Computed values

* SbTaBr8 [P2/m]: PET-OMat-S+D3(BJ) (machine-learned potential) E_form -0.99 eV atom⁻¹
* VTaGe₂ [R3̄m]: MACE-MPA-0 (machine-learned potential) E_form 0.05 eV atom⁻¹
* RuRhTi₂ [P4/mmm]: PW91 (remark: doubtful: it includes the strain energy of another functional's geometry) E_form -0.74 eV atom⁻¹
* SiO2 [P6222]: GGA-PBE E_form -2.79 eV atom⁻¹ [lab value: SiO2 (α quartz, P3121): formation enthalpy = -911 kJ/mol (298.15 K)]
* HfZr2SnTe8 [Cm]: r²SCAN+D3(BJ) E_form -0.80 eV atom⁻¹
* SbBP₂ [P3m1]: LDA (remark: doubtful: it includes the strain energy of another functional's geometry) E_form 0.27 eV atom⁻¹
* CaGa2Se4 [I-4]: r²SCAN E_form -1.13 eV atom⁻¹
* HfCo4Al8 [I4/mmm]: GGA-PBEsol E_form -0.50 eV atom⁻¹
* Ti₃InO₆ [R3]: GGA-PBE (remark: doubtful: it includes the strain energy of another functional's geometry) E_form -2.60 eV atom⁻¹
* LaTi₂ScO₆ [Cm]: GGA-PBEsol E_form -3.15 eV atom⁻¹
* MnHgF₄ [I4/mcm]: PBE+U E_form -2.30 eV atom⁻¹
* Ti₂HgC₂ [P4mm]: GGA-PBE E_form -0.01 eV atom⁻¹
* HfVO4 [P4/mmm]: TPSS (remark: doubtful: it includes the strain energy of another functional's geometry) E_form -2.76 eV atom⁻¹
* Tb₂Zr₂Co₃P₈ [P4̄m2]: GGA-PBE E_form -0.99 eV atom⁻¹
* CdIn₂SiO₆ [P6̄m2]: r²SCAN+D3(BJ) E_form -1.74 eV atom⁻¹
* wurtzite Si₀.₅Ge₀.₅ [P6₃mc]: SCAN E_form 0.04 eV atom⁻¹
* VTiGe₂Si₂ [F222]: GGA-PBEsol E_form -0.47 eV atom⁻¹
* In2NAs [Pmm2]: PET-OMAD-S+D3(BJ) (machine-learned potential) E_form 0.06 eV atom⁻¹
* Na₂NCl [P6̄m2]: GGA-PBEsol E_form -0.87 eV atom⁻¹
* TaRuRhAl [P4mm]: r²SCAN E_form -0.73 eV atom⁻¹
* W2Sn2SSe7 [P3m1]: revPBE (remark: doubtful: it includes the strain energy of another functional's geometry) E_form -0.15 eV atom⁻¹
* ordered Ta₁.₅Nb₁.₅Si₂ [Amm2]: GGA-PBE E_form -0.60 eV atom⁻¹
* AgCuSn2 [Pnnm]: WC E_form 0.05 eV atom⁻¹
* ordered GeS₁.₅Te₀.₂₅Se₀.₂₅ [Pm]: PET-MAD-S 1.6 (machine-learned potential) (remark: doubtful: it includes the strain energy of another functional's geometry) E_form -0.19 eV atom⁻¹
* ordered Ga₀.₅Al₀.₅Sb [P3m1]: PBE+D3(BJ) E_form -0.09 eV atom⁻¹
* YCo6Ga6 [Immm]: GGA-PBE E_form -0.33 eV atom⁻¹
* LaFe₃B₄O₁₂ [R32]: revTPSS (remark: not the ground state; doubtful: it includes the strain energy of another functional's geometry) E_form -2.07 eV atom⁻¹
* Sr₂HfPbO₆ [P4/mmm]: TPSS (remark: doubtful: it includes the strain energy of another functional's geometry) E_form -2.54 eV atom⁻¹
* BaNb₃O₆ [R3m]: r²SCAN E_form -2.39 eV atom⁻¹
* GaAlO₃ [R32], ordered R32 structure with 12% unlike-atom pairs: LDA (remark: doubtful: it includes the strain energy of another functional's geometry) E_form -2.85 eV atom⁻¹
* In₂GaP₃ [P3m1]: GGA-PBEsol E_form -0.25 eV atom⁻¹
* HgZn₅Te₆ [Cm]: SCAN (remark: doubtful: it includes the strain energy of another functional's geometry) E_form -0.42 eV atom⁻¹